crystal; space group; system; theory; lowest optical phonon at the zone centre (negative if imaginary) [cm⁻¹]
AsCl2Br; P1; at 6 GPa; r²SCAN+D3(BJ); 76.00
SrRu2O6; P-31m; +1.6% biaxial strain in the (10-10) plane, other dimensions held; DFT-PBEsol; 102.8